At the r2SCAN+rVV10 level, WCl5 adsorbed on methylated a-SiO₂ representing SiOCH, with surface densities of 2.8 nm⁻² for Si-CH₃ and 1.4 nm⁻² for OH (1.45 nm² cell) (remark: one patch of a glass that a learned potential made; the slab may have a lower form) shows a closest W···O contact, W of the molecule to O of the surface of 2.22 Å, a closest Cl···H contact, Cl of the molecule to H of the surface of 2.54 Å and a net charge of the adsorbed molecule by Bader charge analysis of -0.07 e.
According to r2SCAN+rVV10, WCl5 adsorbed on OH-terminated amorphous HfO₂ (6.7 OH nm⁻²) (1.19 nm² cell) (remark: includes a rearrangement of the surface; one patch of a glass that a learned potential made) has a closest W···O contact, W of the molecule to O of the surface of 1.79 Å, a closest Cl···Hf contact, Cl of the molecule to Hf of the surface of 2.73 Å, a closest Cl···H contact, Cl of the molecule to H of the surface of 2.26 Å, a max. Δd/d0 of the molecule's W-Cl bonds on adsorption of 13 % and a net charge of the adsorbed molecule by Bader charge analysis of -0.49 e.